Relaxed structures from a DFT study of Cu on Zn's site at the Zn core of the 30° Shockley partial in ZnSe (F-43m)

They can include metastable forms and reference structures, such as a clean host or a free molecule. Learned potentials proposed many of the starting structures, and made any amorphous part.

The defect in the dipole's cell (CuSe288Zn287, charge -1), relaxed in r2SCAN:
576
Lattice="21.4935 -19.6491 0.9503 20.2659 19.6491 -1.1305 0 0 16.0278" pbc="T T T"
Se 11.007 9.376 -0.537
Zn 27.242 10.261 -0.523
Se 27.237 12.69 -0.485
Se 15.691 6.112 -0.377
Zn 24.965 6.971 -0.415
Se 17.988 9.385 -0.378
Se 24.94 9.413 -0.431
Zn 13.329 10.182 -0.438
Zn 20.303 10.209 -0.376
Se 13.353 12.655 -0.435
Se 20.313 12.662 -0.355
Zn 15.681 13.464 -0.364
Zn 22.631 13.499 -0.387
Zn 22.732 3.683 -0.268
Se 22.668 6.132 -0.349
Zn 18.003 6.926 -0.344
Se 22.664 15.947 -0.319
Zn 18.067 16.759 -0.272
Se 25.237 -0.423 -0.062
Zn 20.616 0.407 -0.083
Zn 27.497 0.443 -0.143
Zn 13.695 0.39 -0.032
Se 16.165 -3.692 0.147
Se 23.118 -3.684 0.096
Zn 18.453 -2.865 0.085
Zn 25.43 -2.877 0.115
Se 27.866 -6.95 0.248
Se 30.2 -3.628 0.224
Se 13.92 -6.967 0.33
Zn 30.186 -6.119 0.321
Zn 11.546 -2.865 0.288
Zn 9.292 -6.147 0.54
Se 9.273 -3.731 0.613
Zn 32.547 -2.906 0.566
Se 37.227 -3.721 0.657
Zn 4.723 -2.852 0.746
Se 32.775 -0.42 0.844
Se 39.679 -0.428 0.802
Zn 37.394 0.411 0.841
Se 4.804 -0.402 0.854
Zn 9.39 0.279 1.048
Zn 2.538 0.427 0.951
Se 37.576 2.861 1.054
Zn 5.12 3.675 1.192
Zn 33.073 3.776 1.181
Zn 30.727 0.663 1.315
Se 33.063 6.2 1.264
Se 9.817 2.761 1.365
Se 30.744 3.03 1.429
Zn 7.518 6.897 1.398
Se 12.165 6.044 1.536
Zn 28.415 7.029 1.454
Se 28.407 9.456 1.47
Zn 26.086 13.511 1.533
Zn 12.173 3.535 1.59
Zn 26.176 3.717 1.647
Se 26.133 6.158 1.588
Zn 14.48 6.883 1.613
Se 14.492 9.36 1.573
Se 21.467 9.394 1.626
Zn 16.811 10.183 1.623
Zn 23.776 10.227 1.58
Se 16.836 12.647 1.639
Se 23.774 12.67 1.607
Se 16.958 2.85 1.726
Se 23.904 2.859 1.747
Zn 19.255 3.667 1.748
Se 19.188 6.122 1.666
Zn 21.493 6.944 1.653
Zn 19.159 13.475 1.653
Se 19.207 15.933 1.723
Zn 21.535 16.776 1.698
Se 21.786 -0.419 1.94
Se 28.705 -0.408 1.928
Zn 17.15 0.399 1.918
Zn 24.068 0.414 1.92
Se 14.882 -0.426 1.973
Se 24.25 -16.767 2.105
Zn 19.631 -15.949 2.131
Se 19.631 -3.683 2.098
Se 26.642 -3.674 2.145
Zn 14.975 -2.87 2.139
Zn 21.932 -2.87 2.085
Se 19.7 -13.496 2.207
Se 26.659 -13.505 2.224
Zn 22.023 -12.674 2.188
Se 22.042 -10.216 2.21
Zn 17.412 -9.393 2.247
Zn 24.364 -9.408 2.226
Se 17.385 -6.95 2.229
Se 24.356 -6.945 2.191
Zn 19.69 -6.133 2.18
Zn 26.678 -6.145 2.234
Zn 28.968 -2.883 2.182
Zn 15.115 -12.65 2.287
Se 29.018 -10.263 2.316
Se 15.103 -10.215 2.326
Se 31.351 -6.955 2.347
Zn 12.75 -6.136 2.334
Se 12.705 -3.717 2.286
Zn 31.337 -9.442 2.401
Zn 10.46 -9.388 2.479
Se 10.447 -6.965 2.528
Zn 33.686 -6.178 2.512
Se 33.729 -3.7 2.577
Zn 8.134 -2.824 2.627
Se 5.828 -3.709 2.733
Zn 36.08 -2.903 2.664
Se 36.23 -0.436 2.841
Zn 40.849 0.416 2.814
Se 1.373 -0.414 2.944
Zn 6.015 0.367 2.864
Zn 33.978 0.457 2.863
Se 8.225 -0.465 2.977
Zn 36.465 3.71 3.069
Se 6.262 2.841 3.195
Se 34.143 2.886 3.178
Zn 31.911 7.017 3.284
Zn 8.663 3.504 3.382
Se 8.671 6.033 3.406
Se 29.591 6.227 3.445
Zn 29.564 3.813 3.452
Zn 10.987 6.875 3.516
Se 11.003 9.366 3.467
Zn 27.241 10.26 3.485
Se 27.237 12.688 3.522
Se 13.435 2.799 3.634
Se 15.689 6.104 3.626
Zn 24.962 6.972 3.594
Se 17.987 9.382 3.629
Se 24.939 9.413 3.578
Zn 13.325 10.177 3.567
Zn 20.302 10.208 3.63
Se 13.352 12.653 3.571
Zn 15.681 13.461 3.642
Zn 22.63 13.498 3.62
Se 27.337 2.888 3.669
Zn 15.729 3.638 3.703
Zn 22.732 3.684 3.742
Se 22.667 6.132 3.66
Zn 18 6.922 3.661
Se 20.313 12.661 3.652
Se 22.664 15.946 3.69
Zn 18.068 16.758 3.734
Se 20.443 2.854 3.766
Se 11.444 -0.511 3.859
Se 18.327 -0.417 3.941
Se 25.253 -0.423 3.942
Zn 20.61 0.406 3.927
Zn 27.504 0.461 3.905
Zn 13.653 0.324 3.98
Se 20.765 -16.778 4.126
Zn 23.101 -15.95 4.111
Se 23.123 -3.682 4.103
Zn 18.446 -2.866 4.092
Zn 25.435 -2.881 4.127
Se 23.17 -13.49 4.189
Zn 18.56 -12.668 4.218
Zn 25.504 -12.684 4.22
Se 18.567 -10.219 4.246
Se 25.528 -10.216 4.235
Zn 20.882 -9.401 4.214
Se 20.864 -6.948 4.186
Zn 16.212 -6.128 4.233
Zn 23.177 -6.14 4.187
Se 16.156 -3.687 4.151
Se 30.203 -3.626 4.239
Se 16.243 -13.494 4.281
Zn 13.941 -9.395 4.338
Zn 27.86 -9.421 4.301
Se 13.915 -6.964 4.332
Se 27.864 -6.942 4.255
Zn 30.188 -6.125 4.331
Zn 11.563 -2.845 4.327
Se 11.627 -10.205 4.465
Zn 9.287 -6.133 4.551
Se 9.271 -3.723 4.611
Zn 32.554 -2.912 4.58
Se 37.226 -3.723 4.665
Zn 4.722 -2.852 4.757
Se 39.684 -0.429 4.808
Se 4.803 -0.403 4.875
Se 32.774 -0.419 4.861
Zn 37.403 0.413 4.858
Zn 2.537 0.426 4.96
Se 37.577 2.863 5.063
Zn 5.109 3.679 5.184
Zn 33.079 3.788 5.206
Se 33.063 6.207 5.276
Zn 30.745 0.665 5.41
Se 9.898 2.768 5.438
Zn 7.512 6.911 5.374
Se 30.751 3.031 5.455
Se 12.184 6.088 5.541
Zn 28.418 7.021 5.464
Se 28.408 9.448 5.475
Zn 26.092 13.518 5.538
Zn 12.206 3.606 5.588
Se 26.134 6.155 5.595
Zn 14.5 6.902 5.617
Se 14.499 9.373 5.579
Se 21.467 9.397 5.633
Zn 16.818 10.189 5.629
Zn 23.776 10.231 5.587
Se 16.838 12.651 5.645
Se 23.778 12.675 5.614
Se 16.953 2.85 5.731
Zn 26.172 3.718 5.672
Se 19.186 6.123 5.673
Zn 21.491 6.946 5.661
Zn 19.16 13.477 5.66
Se 19.206 15.933 5.729
Zn 21.532 16.777 5.705
Zn 10.275 0.279 5.768
Se 23.904 2.856 5.755
Zn 19.251 3.668 5.755
Se 21.792 -0.419 5.944
Se 28.708 -0.409 5.946
Zn 17.15 0.401 5.932
Zn 24.075 0.411 5.929
Se 14.884 -0.43 5.991
Se 24.243 -16.767 6.112
Zn 19.634 -15.948 6.138
Se 19.632 -3.683 6.103
Zn 21.933 -2.87 6.093
Se 19.7 -13.495 6.214
Se 26.655 -13.501 6.224
Zn 22.024 -12.674 6.196
Se 22.043 -10.216 6.218
Zn 24.366 -9.408 6.235
Se 17.385 -6.949 6.233
Se 24.357 -6.945 6.2
Zn 19.69 -6.132 6.186
Zn 26.679 -6.148 6.248
Se 26.642 -3.675 6.156
Zn 14.983 -2.87 6.158
Zn 28.967 -2.892 6.204
Zn 15.118 -12.646 6.297
Se 29.017 -10.254 6.314
Se 15.102 -10.212 6.332
Zn 17.413 -9.392 6.254
Zn 12.753 -6.152 6.349
Se 12.716 -3.732 6.303
Zn 31.34 -9.445 6.406
Se 31.353 -6.956 6.355
Zn 10.461 -9.396 6.485
Se 10.447 -6.973 6.531
Zn 33.688 -6.18 6.521
Se 33.731 -3.702 6.588
Zn 8.164 -2.856 6.646
Se 5.842 -3.697 6.741
Zn 36.082 -2.903 6.674
Se 36.231 -0.436 6.85
Zn 40.85 0.418 6.821
Se 8.213 -0.436 6.903
Zn 5.98 0.442 6.872
Zn 33.982 0.461 6.897
Se 1.369 -0.413 6.951
Zn 36.468 3.713 7.081
Se 6.273 2.884 7.192
Se 34.146 2.889 7.193
Zn 31.91 7.018 7.303
Zn 8.672 3.622 7.369
Se 8.665 6.103 7.4
Zn 29.566 3.812 7.492
Se 29.591 6.226 7.456
Zn 11 6.887 7.531
Se 11.006 9.375 7.477
Zn 27.241 10.26 7.489
Se 27.237 12.689 7.527
Se 13.446 2.83 7.639
Se 15.691 6.112 7.636
Zn 24.963 6.97 7.604
Se 17.987 9.385 7.637
Se 24.939 9.412 7.583
Zn 13.329 10.18 7.576
Zn 20.302 10.209 7.639
Se 13.354 12.653 7.579
Zn 22.63 13.5 7.627
Se 27.339 2.884 7.682
Zn 15.749 3.649 7.717
Se 22.667 6.131 7.666
Zn 18.002 6.926 7.67
Se 20.312 12.663 7.659
Zn 15.682 13.462 7.65
Se 22.663 15.947 7.695
Zn 18.069 16.758 7.742
Se 20.443 2.855 7.771
Zn 22.733 3.683 7.752
Se 11.451 -0.464 7.938
Se 18.337 -0.418 7.947
Zn 20.619 0.407 7.936
Zn 27.508 0.457 7.942
Se 25.254 -0.423 7.951
Zn 13.694 0.389 7.982
Se 20.766 -16.776 8.134
Zn 23.102 -15.949 8.121
Se 23.123 -3.681 8.11
Zn 18.453 -2.866 8.099
Zn 25.435 -2.88 8.143
Se 23.173 -13.489 8.196
Zn 18.561 -12.667 8.226
Zn 25.51 -12.688 8.23
Se 25.53 -10.219 8.244
Zn 20.882 -9.4 8.222
Se 20.863 -6.947 8.193
Zn 16.216 -6.132 8.24
Zn 23.176 -6.139 8.195
Se 16.166 -3.693 8.161
Se 16.243 -13.492 8.29
Se 18.567 -10.217 8.253
Zn 13.942 -9.399 8.349
Zn 27.864 -9.431 8.313
Se 13.92 -6.97 8.344
Se 27.866 -6.948 8.264
Zn 30.189 -6.125 8.341
Se 30.204 -3.627 8.251
Zn 11.546 -2.865 8.302
Se 11.626 -10.205 8.474
Zn 9.291 -6.148 8.553
Se 9.272 -3.731 8.626
Zn 32.557 -2.903 8.594
Se 37.229 -3.724 8.672
Zn 4.722 -2.851 8.76
Se 39.691 -0.429 8.814
Se 4.803 -0.402 8.867
Se 32.775 -0.418 8.876
Zn 37.411 0.415 8.866
Zn 2.537 0.428 8.964
Zn 9.389 0.278 9.061
Se 37.578 2.864 9.072
Zn 5.12 3.675 9.206
Zn 33.078 3.781 9.234
Se 33.065 6.205 9.288
Se 9.816 2.761 9.379
Zn 7.518 6.897 9.412
Zn 30.762 0.665 9.51
Se 30.752 3.035 9.483
Se 12.165 6.044 9.55
Zn 28.415 7.028 9.474
Se 28.408 9.454 9.479
Zn 26.085 13.512 9.545
Zn 12.173 3.535 9.604
Se 26.134 6.153 9.602
Zn 14.479 6.883 9.627
Se 14.492 9.359 9.587
Se 21.467 9.395 9.639
Zn 16.811 10.183 9.637
Zn 23.775 10.227 9.594
Se 23.773 12.67 9.621
Se 16.958 2.85 9.74
Zn 26.179 3.712 9.694
Se 19.188 6.122 9.68
Zn 21.493 6.944 9.668
Se 16.836 12.647 9.654
Zn 19.158 13.476 9.668
Se 19.207 15.932 9.738
Zn 21.534 16.776 9.713
Se 23.906 2.856 9.762
Zn 19.255 3.668 9.763
Zn 17.149 0.399 9.931
Zn 24.085 0.411 9.949
Se 14.882 -0.426 9.987
Se 21.797 -0.417 9.953
Se 28.707 -0.408 9.964
Se 24.249 -16.767 10.119
Zn 19.633 -15.947 10.146
Se 19.633 -3.682 10.112
Zn 21.934 -2.869 10.101
Se 19.701 -13.494 10.221
Se 26.659 -13.505 10.237
Zn 22.025 -12.673 10.203
Se 22.043 -10.215 10.224
Zn 24.365 -9.407 10.241
Se 17.386 -6.948 10.243
Se 24.357 -6.944 10.206
Zn 19.691 -6.131 10.194
Se 26.644 -3.673 10.165
Zn 14.974 -2.87 10.153
Zn 28.974 -2.885 10.225
Zn 15.117 -12.647 10.309
Se 29.018 -10.263 10.33
Se 15.104 -10.213 10.342
Zn 17.414 -9.391 10.263
Zn 12.75 -6.136 10.348
Zn 26.679 -6.143 10.254
Se 12.705 -3.717 10.299
Zn 31.337 -9.441 10.416
Se 31.351 -6.956 10.365
Zn 10.46 -9.389 10.494
Se 10.446 -6.965 10.54
Zn 33.686 -6.178 10.528
Se 33.733 -3.708 10.593
Zn 8.133 -2.824 10.64
Se 5.827 -3.709 10.747
Zn 36.078 -2.901 10.68
Se 36.248 -0.439 10.85
Zn 40.852 0.416 10.831
Zn 6.015 0.367 10.878
Zn 33.99 0.437 10.943
Se 8.224 -0.465 10.99
Se 1.375 -0.414 10.959
Zn 36.457 3.709 11.092
Se 6.262 2.841 11.209
Se 34.148 2.882 11.212
Zn 31.906 7.022 11.312
Zn 8.663 3.504 11.396
Se 8.671 6.032 11.419
Zn 29.58 3.82 11.542
Se 29.587 6.239 11.459
Zn 10.987 6.875 11.53
Se 11.002 9.365 11.481
Zn 27.242 10.26 11.497
Se 27.237 12.689 11.534
Se 13.434 2.799 11.648
Se 15.688 6.104 11.64
Zn 24.965 6.97 11.611
Se 17.987 9.382 11.643
Se 24.94 9.412 11.59
Zn 13.325 10.178 11.581
Zn 20.302 10.208 11.645
Se 13.351 12.651 11.586
Zn 22.63 13.498 11.634
Se 27.347 2.876 11.69
Zn 15.729 3.638 11.717
Se 22.668 6.131 11.673
Zn 18 6.922 11.675
Se 20.312 12.662 11.666
Zn 15.678 13.463 11.657
Se 22.664 15.946 11.704
Zn 18.065 16.758 11.749
Se 20.443 2.854 11.779
Zn 22.734 3.682 11.758
Se 11.443 -0.51 11.872
Zn 20.612 0.406 11.938
Se 18.328 -0.417 11.953
Se 25.274 -0.416 11.96
Zn 13.652 0.324 11.994
Zn 27.56 0.444 12.008
Se 20.766 -16.778 12.141
Zn 23.101 -15.95 12.125
Se 23.124 -3.681 12.116
Zn 18.447 -2.864 12.105
Se 23.171 -13.49 12.203
Zn 18.561 -12.668 12.234
Zn 25.505 -12.684 12.234
Se 25.529 -10.217 12.249
Zn 20.883 -9.4 12.229
Se 20.864 -6.947 12.2
Zn 16.213 -6.126 12.247
Zn 23.178 -6.138 12.202
Se 16.157 -3.686 12.165
Zn 25.435 -2.871 12.151
Se 16.247 -13.494 12.298
Se 18.569 -10.218 12.26
Zn 27.86 -9.419 12.316
Se 13.916 -6.96 12.346
Se 27.866 -6.943 12.269
Zn 30.187 -6.106 12.348
Se 30.211 -3.621 12.262
Zn 11.563 -2.843 12.341
Zn 13.941 -9.392 12.354
Se 11.627 -10.199 12.479
Zn 9.287 -6.133 12.565
Se 9.271 -3.723 12.624
Zn 32.569 -2.853 12.592
Se 37.225 -3.723 12.681
Zn 4.723 -2.853 12.771
Se 32.724 -0.413 12.839
Se 39.687 -0.43 12.824
Se 4.803 -0.403 12.89
Zn 37.403 0.405 12.878
Zn 2.537 0.426 12.976
Se 37.581 2.858 13.078
Zn 5.108 3.679 13.198
Zn 33.026 3.79 13.231
Se 33.07 6.217 13.292
Cu 30.751 0.666 13.428
Zn 7.511 6.911 13.388
Se 9.898 2.768 13.452
Se 30.757 2.995 13.47
Zn 28.419 7.03 13.478
Se 28.407 9.457 13.488
Zn 12.206 3.606 13.602
Se 12.184 6.088 13.555
Se 26.136 6.155 13.608
Zn 14.5 6.902 13.632
Se 14.499 9.373 13.594
Se 21.469 9.396 13.646
Zn 16.817 10.19 13.643
Zn 23.778 10.231 13.6
Se 23.779 12.675 13.628
Zn 26.093 13.517 13.551
Se 16.953 2.851 13.744
Zn 26.181 3.712 13.683
Se 19.187 6.123 13.686
Zn 21.493 6.945 13.674
Se 16.838 12.652 13.66
Zn 19.16 13.477 13.675
Se 19.206 15.933 13.744
Zn 21.532 16.777 13.719
Zn 10.275 0.28 13.781
Se 23.906 2.856 13.768
Zn 19.252 3.668 13.767
Zn 17.151 0.401 13.944
Zn 24.076 0.408 13.935
Se 14.884 -0.429 14.004
Se 21.789 -0.419 13.955
Se 28.764 -0.396 13.992
Se 24.243 -16.767 14.126
Se 19.631 -3.682 14.116
Zn 21.932 -2.869 14.105
Zn 19.632 -15.95 14.153
Se 19.701 -13.496 14.229
Se 26.656 -13.501 14.238
Zn 22.024 -12.676 14.211
Se 22.042 -10.218 14.232
Zn 24.364 -9.41 14.249
Se 17.386 -6.947 14.247
Se 24.354 -6.949 14.214
Zn 19.691 -6.131 14.2
Se 26.637 -3.683 14.169
Zn 14.984 -2.869 14.171
Zn 28.95 -2.831 14.202
Zn 15.118 -12.643 14.312
Se 29.017 -10.255 14.328
Se 15.105 -10.208 14.346
Zn 17.414 -9.389 14.268
Zn 26.675 -6.147 14.259
Se 12.717 -3.73 14.317
Zn 31.339 -9.442 14.42
Se 31.352 -6.957 14.367
Zn 12.753 -6.15 14.363
Zn 10.46 -9.392 14.5
Se 10.447 -6.969 14.544
Zn 33.685 -6.174 14.533
Se 33.731 -3.704 14.598
Zn 8.164 -2.857 14.66
Zn 36.074 -2.893 14.687
Se 5.843 -3.698 14.755
Zn 33.925 0.437 14.823
Zn 40.848 0.416 14.838
Se 8.214 -0.437 14.918
Se 36.211 -0.43 14.86
Zn 5.981 0.442 14.886
Se 1.369 -0.414 14.967
Zn 36.454 3.704 15.089
Se 6.274 2.884 15.206
Se 34.145 2.871 15.192
Zn 31.904 7.023 15.307
Zn 8.672 3.622 15.383
Zn 29.583 3.819 15.428
Se 8.665 6.103 15.414
Se 29.586 6.24 15.471
Zn 11 6.887 15.545
Se 13.446 2.83 15.653
Se 27.348 2.887 15.689
Zn 15.749 3.649 15.731
Se 20.442 2.855 15.785
Se 11.452 -0.464 15.952
Se 18.335 -0.418 15.96
Se 20.766 -16.778 16.149
Zn 23.102 -15.95 16.136
Se 23.173 -13.49 16.211
Zn 18.558 -12.67 16.239
Zn 25.51 -12.689 16.244
Zn 20.881 -9.402 16.235
Se 20.861 -6.948 16.207
Zn 23.174 -6.14 16.207
Se 16.244 -13.497 16.302
Se 18.566 -10.219 16.267
Se 25.53 -10.221 16.257
Zn 27.863 -9.431 16.326
Zn 16.216 -6.131 16.254
Zn 13.942 -9.397 16.361
Se 11.627 -10.199 16.489
